Computed values

Formula & Functional & Remark & ΔE$_{seg}$ (reference: same defect in bulk NiAl, negative = segregation favored) [eV] \\
\hline
diffusion of the pair of substitutional Si and a vacancy on Ni sites along the Σ7 (321)[-111] symmetric tilt grain boundary in CsCl-type NiAl & r2SCAN & not checked against measurements; the defect's lowest form includes an antisite, and might come apart & -1.19 \\